Calculated properties

HSE06 gives LiAg3I4 (I-42m) a calculated bandgap of 3.09 eV.
HSE03 predicts that CsCl-type iron monosilicide (external pressure of 12 GPa) has a calculated bandgap of 0.00 eV. In experiments on FeSi (cubic), the band gap is 0.06 eV (approximate, at or below 100 K; gap disappears on warming).